formula, symmetry, system, functional, remark, mean absolute value of the on-site magnetic moments m_i [Bohr magnetons], highest absolute value of the atom-resolved magnetic moments m_i [Bohr magnetons]
Mo, Im-3m, "randomly placed Cr atoms on Mo sites, 25.0 per 100 lattice sites, begun with parallel moments", LDA on PBEsol geometries, from only two cells, 0.00, 0.00
cubic CoAl, Pm-3m, "anti-site disordering, LRO parameter η = 0.91 (η = 1 perfectly ordered, η = 0 random), spins initialized parallel", r2SCAN on PBEsol geometries, from only two cells; a cell was relaxed with other moments than it ended with; this functional tends to overestimate metals' moments, 0.29, 2.17